V2WRe4Al (I4/mmm), (112) surface | DFT-r2SCAN | surface energy 3.57 J m-2
hexagonal Ta5N6 (P63/mcm, no. 193), (0001) surface | DFT-r2SCAN | surface energy 2.40 J m-2
hexagonal K2Sc6Te9 (P63/mcm, no. 193), (0001) surface | r2SCAN+rVV10 | surface energy 0.34 J m-2
tetragonal ordered InAs0.25P0.75 (I-42m, no. 121), (211) surface | r2SCAN+rVV10 | surface energy 0.93 J m-2
Ag2HgSnTe2S2 (C2), (110) surface | r2SCAN+rVV10 | surface energy 0.40 J m-2
KTlTa2Te2O12 (Imm2), (013) surface | DFT-r2SCAN (remark: may be polar) | surface energy 1.05 J m-2
TaZn2Ga (P4/mmm), (112) surface | DFT-r2SCAN | surface energy 1.81 J m-2
orthorhombic Ta5B6 (Cmmm, no. 65), (010) surface | DFT-r2SCAN | surface energy 3.94 J m-2
orthorhombic Pb3SnTe4 (Pmm2, no. 25), (100) surface | r2SCAN+rVV10 | surface energy 0.43 J m-2
tetragonal BeCoAlO4 (P4122, no. 91), (001) surface, non-spin-polarized | DFT-r2SCAN | surface energy 1.78 J m-2
tetragonal Li3NbS4 (I-42m, no. 121), (112) surface | r2SCAN+rVV10 | surface energy 0.45 J m-2
monoclinic SbTe5 (P2/m, no. 10), (111) surface | r2SCAN+rVV10 | surface energy 0.30 J m-2
orthorhombic Zr3Ni (Pnma, no. 62), (120) surface, non-spin-polarized | DFT-r2SCAN | surface energy 1.87 J m-2
hexagonal Li11N4H (P63mc, no. 186), (20-21) surface | DFT-r2SCAN | surface energy 0.68 J m-2
monoclinic Li2MgSnSe4 (P21, no. 4), (101) surface | r2SCAN+rVV10 | surface energy 0.39 J m-2
orthorhombic copper germanate (CuGeO3) (Pmmn, no. 59), (301) surface | r2SCAN+U+rVV10 (remark: perhaps lowered by a distortion) | surface energy 0.31 J m-2
K2Mo3Te4 (Pm-3m), (110) surface | DFT-r2SCAN | surface energy 0.18 J m-2
trigonal Rb6Bi7Te14 (P-3m1, no. 164), (01-12) surface | r2SCAN+rVV10 (remark: perhaps lowered by a distortion) | surface energy 0.39 J m-2
tetragonal Zr3Si2 (P4/mbm, no. 127), (210) surface | DFT-r2SCAN | surface energy 2.23 J m-2
CoPt2Al2 (I4/mmm), (105) surface, no spin | DFT-PBEsol | surface energy 1.87 J m-2
monoclinic hafnium molybdate (C2/c, no. 15), (11-1) surface | DFT-r2SCAN | surface energy 0.62 J m-2
rhombohedral Sr3YScO6 (R-3c, no. 167), (12-32) surface | DFT-r2SCAN | surface energy 1.18 J m-2
Hf2Re (Cmcm), (010) surface | DFT-r2SCAN | surface energy 2.36 J m-2
tetragonal TlSe2 (I4/mcm, no. 140), (101) surface | DFT-r2SCAN | surface energy 0.22 J m-2
NaBiTe2 (C2/c), (110) surface | r2SCAN+rVV10 | surface energy 0.30 J m-2
Ba4Zn5As4O3 (Pmna), (100) surface, another cut | DFT-r2SCAN (remark: may be polar) | surface energy 1.30 J m-2
monoclinic Li2Ta5Os3Ir3Al2Sn3 (C2, no. 5), (42-1) surface | DFT-r2SCAN (remark: may be polar) | surface energy 2.20 J m-2
Nb2Co3Ge (P63/mmc), (20-21) surface | DFT-r2SCAN | surface energy 2.48 J m-2
tetragonal BiCu2O4 (I41/a, no. 88), (110) surface | DFT-PBEsol | surface energy 0.89 J m-2
MgZnBeTe3 (Cc), (310) surface | DFT-r2SCAN | surface energy 0.32 J m-2
MgB2C (Cmcm), (001) surface, another cut | DFT-r2SCAN | surface energy 1.74 J m-2
cubic Ru2VIn (Fm-3m, no. 225), (311) surface | r2SCAN+rVV10 | surface energy 2.67 J m-2